Calculations on Pt on Al's site in wurtzite AlN in P63mc (charge -1, spin 1, about Cs symmetry, nucleus: Al with 4 N at 1.85 to 1.91 Å, 3.03 Å from the atom with the most spin) with PBEsol on HSE06 geometries yield an e²qQ/h of ²⁷Al of -4.48 MHz and a Voronoi atomic spin population ρ of 0.005 electrons.